Calculated properties

MVS predicts that the (1 1 0) tetragonal YbPb surface (P4/mmm, No. 123) (d_slab = 12.5 Å) (remark: doubtful) has a density of states N(E) averaged over approximately EF ± 0.2 eV of 0.406 states/eV per atom.